Calculated properties

A v_Rh (q = 0) center (site 1 of 3) in Sr2Rh4InAs3 [P-4m2] (calculated in a cell of 30 atoms) was studied in r²SCAN, where its density of states within about 0.4 eV of the Fermi energy equals 0.536 states/eV per atom.